Computed values

monoclinic HfO2 (P21/c), Mg on Hf's site next to W on Hf's site, charge -1, spin 1/2, about C1 symmetry, nucleus: W with 7 O at 1.86 to 2.22 Å, part of the defect and with the most spin
functional: PBEsol on HSE06 geometries
remark: transition-metal guests' couplings missed their lab check; much of the isotropic part may be the PAW potential's error; the PAW potential made test molecules' isotropic parts too large; the orbital term is left out, and may be large; the isotropic part lacks core polarization
¹⁸³W isotropic hyperfine coupling constant: -106 MHz

ordered Hf0.5Zr0.5O2 (#7), tungsten-for-hafnium substitution (WHf), polar orthorhombic phase, Hf and Zr in alternate (001) planes, charge -1, spin 3/2, about C1 symmetry, nucleus: W with 6 O at 2.06 to 2.21 Å, part of the defect and with the most spin
functional: hybrid DFT (HSE06)
remark: transition-metal guests' couplings missed their lab check; much of the isotropic part may be the PAW potential's error; the PAW potential made test molecules' isotropic parts too large; the orbital term is left out, and may be large; the isotropic part lacks core polarization; in a test radical the isotropic part was over 25% off the all-electron value
¹⁸³W isotropic hyperfine coupling constant: -148 MHz